Computed values

clean Mo(110) single-crystal surface, ordered monolayer of the thiol C6H6S (R-SH → RS* + ½ H2, R = phenyl), 4.77 molecules per nm², 2 per cell | optB88-vdW on rev-vdW-DF2 geometries (remark: not checked against measurements) | per-molecule reaction energy ΔEr (from the uncoated surface and gaseous reactant, ΔEr < 0 favorable): -2.86 eV
the gas-phase dissociative ionization e⁻ + AsF4 → AsF3⁺ + F + 2 e⁻ | CCSD(T)//ωB97X-D3(BJ) (remark: not checked against measurements) | thermochemical onset at 0 K: 13.73 eV
amorphous InGaZnO4 of low density (5.24 g/cm³), O atom (bonded to 3 Ga at 1.87 to 1.94 Å), defect-free, quenched sample 7 | r2SCAN meta-GGA (remark: such values missed their lab check; a learned potential made the glass) | ¹⁷O quadrupolar coupling constant C_Q: 4.57 MHz | electric field gradient asymmetry parameter: 0.22
diamond cubic Si, complex of an interstitial manganese atom and a substitutional boron impurity (Mn_i–B_Si), charge +1, spin 5/2, about C3v symmetry, nucleus: Si with 4 Si at 2.35 to 2.47 Å and 1 Mn at 2.48 Å, 2.48 Å from the atom with the most spin, mean of 3 alike | PBEsol on HSE06 geometries (remark: the isotropic part lacks core polarization) | ²⁹Si Fermi contact term: 1.66 MHz | anisotropic ²⁹Si hyperfine constant b (A∥ = a + 2b): 1.33 MHz
(2×2)-O_hcp/Ru(0001) at θ_O = 0.25, surface Ru atom (bonded to O and 9 Ru, and to Br of the adsorbate; 1.1 Å below the adsorbate-free surface's top heavy atom; one of 3 alike) beside reacted HBr (split into Br (on Ru) and H (on Ru)), coverage 0.99 per nm² | RPBE ΔSCF on r2SCAN+rVV10 geometries (remark: other products may be lower) | binding energy Eb of the ruthenium 3d5/2 level with respect to the Fermi energy after calibration to one experimental line: 280.18 eV | Ru 3d5/2 binding energy shift relative to the substrate peak: 0.19 eV
pristine NiAl(110), surface Al atom (bonded to 6 Ni and 3 Al, and to F of the adsorbate; 0.2 Å above the adsorbate-free surface's top heavy atom; one of 4 alike) beside intact adsorbed WF6, coverage 1.08 per nm² | r2SCAN on r2SCAN+rVV10 geometries (remark: partly dissociated, with a bond stretched by over 18%; may be in another magnetic state; at best metastable, as a reacted form is lower) | initial-state Bader charge of Al (no core hole): 1.83 e | q_Bader(Al) with the core hole (hole charge included): 0.44 e | range of initial-state Al 2p3/2 core-level shifts among like atoms (max − min): 0.09 eV
β-Si3N4, complex of a carbon substitutional on silicon and an aluminum substitutional on silicon (CSi–AlSi), charge 0, C1 symmetry, local vibrational mode: the 2nd highest of 3 | r2SCAN meta-GGA | ¹²C→¹³C isotope shift of the harmonic frequency for the defect's C atom: -27.0 cm⁻¹ | Δω_harm (¹⁴N → ¹⁵N at an N site 1.39 Å from the defect C): -6.1 cm⁻¹
SiO2 on Si0.75Ge0.25(001) pseudomorphic to Si, Ge atom (bonded to 3 Si at 2.37 to 2.42 Å and 1 Ge at 2.38 Å; 3.9 Å from the defect's centre; 4.9 Å into the Si0.75Ge0.25 from the interface) at a Si vacancy (charge -2; 4.8 Å into the Si0.75Ge0.25 from the interface) in a stack | HSE06 ΔSCF (remark: atoms' shifts narrowly missed their lab check; one small model of the interface; the alloy is an ordered stand-in) | Ge 2p binding energy minus its average over interior sites of the Si0.75Ge0.25 without the defect: -0.95 eV
β-Ga2O3 [C2/m], interstitial nitrogen atom (N_i), net spin 1 μB at charge +4 and 0 μB at charge +3 | r2SCAN meta-GGA (remark: the same atoms are lower as another defect; one charge would lose its carrier to a band; this method missed its lab check) | transition level ε(+3/+4) measured from the VBM: -0.47 eV | transition level ε(+3/+4) measured down from the CBM: 3.49 eV
interstitial O in a stack of amorphous Al2O3 between TiN(001) electrodes, 2.5 Å inside the electrode from interface 1, 8.6×10¹³ per cm² | r2SCAN meta-GGA (remark: one site in one model; the defect moves or rebonds away from this site; includes a wider rearrangement of the stack; only its sign was checked against measurements) | electron barrier shift (positive for an increase in effective work function): -0.09 eV
rocksalt YBi [Fm-3m], r2SCAN structure | r2SCAN+SOC + Boltzmann transport with a constant relaxation time (remark: the same calculation in r2SCAN missed its lab check on Hall coefficients for a constant mean free path; without dispersion, so weakly bound layers or chains may lie too far apart; the mean Hall coefficient's sign depends on the scattering that is assumed) | ordinary Hall effect (OHE) coefficient at 295 K (weak field, negative for electrons): 4.36 ×10⁻¹⁰ m³/C
m-ZrO2(-111) hydroxylated with 4.5 bridging OH nm⁻², reaction O-H* + Ru(dmbd)(CO)3 → O-Ru(CO)3(dmbd·H)* (Ru(dmbd)(CO)3 = tricarbonyl(2,3-dimethylbutadiene)ruthenium), 1.33 nm² cell, gas at 10 Pa | transition-state theory on r2SCAN+rVV10 (remark: this method missed its lab check on sticking probabilities; a higher saddle may lie on the way; a lower path may exist; the product can fall back, so it assumes a further step that takes 1 s; with estimated vibrations) | log10(r_net / s⁻¹) per site at 150 °C, competing reactions neglected: -11.0 | log10(r_net / s⁻¹) per site at 250 °C, competing reactions neglected: -11.8 | log10(r_net / s⁻¹) per site at 350 °C, competing reactions neglected: -12.5 | log10(r_net / s⁻¹) per site at 450 °C, competing reactions neglected: -13.0